Within PBE+U, EuCu5InAl6 [Imm2] is found to have a formation enthalpy of -0.25 eV/atom.
Within r²SCAN, SrSnBi2 [I4/mmm] is found to have a formation enthalpy of -0.38 eV/atom.
Within r²SCAN, B6Sb [R-3m] is found to have a formation enthalpy of 0.01 eV/atom.
Within DFT-LDA, Sb2Se2Te [R-3m] (remark: doubtful: it includes the strain energy of another functional's geometry) is found to have a formation enthalpy of -0.14 eV/atom.
Within SevenNet-0 (machine-learned potential), ordered Si0.5Ge2.5P4 [Pm] is found to have a formation enthalpy of 0.10 eV/atom.
NbTaCSi [R3m] was studied in GGA-PBE, where its formation enthalpy equals -0.43 eV/atom.
Within r²SCAN, YSc3AlN5 [R3m] (remark: doubtful: it includes the strain energy of another functional's geometry) is found to have a formation enthalpy of -1.92 eV/atom.
Within GGA-PBEsol, Ba2ScNbO6 [P4/mmm] is found to have a formation enthalpy of -3.22 eV/atom.
ordered Hf0.25Ti0.75O2 [P2/m] was studied in GGA-PBEsol, where its formation enthalpy equals -3.24 eV/atom.
Within PW91, Na3AuBr4 [I4/mmm] (remark: doubtful: it includes the strain energy of another functional's geometry) is found to have a formation enthalpy of -1.24 eV/atom.
Pb3SrNb2O9 [P-3m1] was studied in MACE-MPA-0 (machine-learned potential), where its formation enthalpy equals -2.19 eV/atom.
Within GGA-PBE, PbGe3 [P-4m2] is found to have a formation enthalpy of 0.18 eV/atom.
Within r²SCAN, Hg3S2Se [P3m1] is found to have a formation enthalpy of -0.23 eV/atom.
CoCuIn3 [P3m1] was studied in PET-OMat-S (machine-learned potential), where its formation enthalpy equals 0.01 eV/atom.
Within DFT-LDA, Ta3SbO10 [P4mm] (remark: doubtful: it includes the strain energy of another functional's geometry) is found to have a formation enthalpy of -2.58 eV/atom.
Within PW91, rocksalt barium monosulfide is found to have a formation enthalpy of -2.15 eV/atom. Experimentally, BaS (Fm-3m) has a formation enthalpy of -440 kJ/mol (NaCl type (B1), 298 K).
Hf5C2N3 [R-3m] was studied in GGA-PBE, where its formation enthalpy equals -1.49 eV/atom.
potassium hexachlorotitanate(IV) (K2TiCl6) [P2_1/c] was studied in GGA-PBEsol, where its formation enthalpy equals -1.85 eV/atom. Experimentally, K2TiCl6 (Fm-3m) has a formation enthalpy of -1747 kJ/mol.
Within GGA-PBE, CaSrSn2O6 [I-42m] is found to have a formation enthalpy of -2.17 eV/atom.
Within r²SCAN, tantalum tetratelluride (TaTe4) [P4/mcc] is found to have a formation enthalpy of -0.28 eV/atom.
Within r²SCAN, ordered Zr0.5Ti0.5Si [Pmn2_1] (remark: doubtful: it includes the strain energy of another functional's geometry) is found to have a formation enthalpy of -0.88 eV/atom.
Sn3CGe2 [I-4m2] was studied in GGA-PBEsol, where its formation enthalpy equals 0.46 eV/atom.
Within GGA-PBEsol, LiIrZn2 [Fm-3m] is found to have a formation enthalpy of -0.32 eV/atom.
Within GGA-PBEsol, a two-dimensional (2D) nanosheet of gallium monotelluride (GaTe) is found to have a formation enthalpy of -0.29 eV/atom.